DFT results

crystal & space group & case & method & remark & ³¹P HFC A$_{xx}$ (principal value of smallest magnitude) [MHz] & ³¹P principal hyperfine coupling constant (intermediate in magnitude) [MHz] & ³¹P principal hyperfine coupling constant (largest in magnitude) [MHz] \\
\hline
zinc-blende gallium phosphide & F$\bar{4}$3m & gold-for-gallium substitution (Au$_{\mathrm{Ga}}$), charge -1, spin 1/2, about Cs symmetry, nucleus: P with 4 Ga at 2.36 to 2.38 Å, 3.85 Å from the atom with the most spin, mean of 2 alike & hybrid DFT (HSE06) & the isotropic part lacks core polarization & 24.8 & 25.5 & 63.4 \\